Simulation summary

Q: What does PBEsol give for the (1 0 0) face of Cs2TlVSe4 (space group I-42m, #121) (8.4 Å thin film)?
A: The surface energy is 0.16 J/m².

Q: What does HSE06 give for the (110) surface of TiTa2 (space group I4/mmm) (9.3 Å film) (remark: doubtful: it includes the strain energy of another functional's geometry)?
A: The surface energy is 2.28 J/m².

Q: What does HISS give for the (11-20) face of Co2NiAl3 (space group P3m1, #156) (8.1 Å thin film) (remark: doubtful: it includes the strain energy of another functional's geometry)?
A: The surface energy is 1.42 J/m².

Task: estimate the BEEF-vdW result for the (100) surface of Sr2IrO3 (space group Immm) (3.6 Å film) (remark: doubtful: it includes the strain energy of another functional's geometry).
Answer: surface energy 0.97 J/m²

Q: What does HSE06 give for the (100) surface of WPt2Ni (space group I4/mmm) (9.5 Å film) (remark: doubtful: it includes the strain energy of another functional's geometry)?
A: The surface energy is 2.73 J/m².

Q: What does PBEsol give for the (11-20) face of SrCuAs (space group P63/mmc, #194) (6.3 Å thin film)?
A: The surface energy is 1.04 J/m².

Task: estimate the HSE06 result for the (0 0 1) face of VPtB (space group Cmcm, #63) (10.2 Å thin film) (remark: doubtful: it includes the strain energy of another functional's geometry).
Answer: surface energy 2.96 J/m²

Q: What does PBEsol+D3 give for the (10-10) face of lithium selenoindate (space group R-3m, #166) (9.0 Å thin film)?
A: The surface energy is 1.15 J/m².

Task: estimate the r2SCAN result for the (11-20) face of YZr2N3 (space group P-3m1, #164) (9.8 Å thin film).
Answer: surface energy 2.63 J/m²

Task: estimate the r²SCAN+SOC result for the (1 1 1) face of Rh3Ga (space group Pm-3m, #221) (13.1 Å thin film).
Answer: surface energy 1.64 J/m²

Q: What does r²SCAN+SOC give for the (11-20) face of Sc4Au3In (space group R-3m, #166) (12.0 Å thin film) (remark: doubtful: it includes the strain energy of another functional's geometry)?
A: The surface energy is 1.15 J/m².

Task: estimate the LDA result for the (1 1 0) face of PdAg2GaF6 (space group P-1, #2) (9.7 Å thin film) (remark: doubtful: it includes the strain energy of another functional's geometry).
Answer: surface energy 0.82 J/m²